* rutile (TiO₂), Cu-for-Ti substitution (CuTi), charge +2, spin 5/2, about C1 symmetry, nucleus: Ti with 6 O at 1.82 to 2.13 Å, 3.19 Å from the atom with the most spin: HSE06 (remark: hardly checked against measurements for such a metal; a lower, rearranged state exists) principal value of A(⁴⁷Ti) with the smallest magnitude 1.43 MHz, ⁴⁷Ti hyperfine matrix eigenvalue with the second-largest absolute value 1.54 MHz, principal titanium-47 hyperfine parameter of greatest magnitude 1.64 MHz, core-polarization contribution to the ⁴⁷Ti isotropic hyperfine coupling -0.36 MHz